PBE predicts that CuAu-type Ga0.5In0.5P has a density of 4.347 g/cm³, a mean distance to the nearest neighbour of 2.449 Å, a lattice constant a of 4.041 Å, a lattice constant c of 5.765 Å and a mean distance from In to its 4 nearest neighbours of 2.553 Å.